{"compound": "amorphous phase of As2Se3", "system": "one H2 molecule", "method": "rev-vdW-DF2 on r2SCAN+rVV10 geometries", "remark": "not checked against measurements; a learned potential made the glass", "binding energy at the deepest site in the host (free gas as zero, negative if bound, median across 5 cells) [eV]": -0.07}